At the r2SCAN+rVV10 level, the reaction Si-O + HCl → Si-Cl + H-O of one molecule with one Si-O bond in a-Si4O5N2 (site selected as typical, Si–O distance 1.64 Å, first shell of 3 O and 1 N for the attacked Si and 2 Si for the leaving O, Si–O–Si = 117°) (remark: this method missed its lab check on reaction energies; a learned potential made the glass) shows a reaction energy ΔE referenced to the isolated molecule and the bare glass, negative if favorable of 1.22 eV.